With r2SCAN meta-GGA, we obtain for Hg8N4ICl3 in P-3m1 a directionally averaged hole effective mass (harmonic mean) of 0.692 mₑ. Calculations on Nb2TiVO8 in Cmmm with AM05 (remark: doubtful: it includes the strain energy of another functional's geometry) yield an E_form of -2.70 eV atom⁻¹.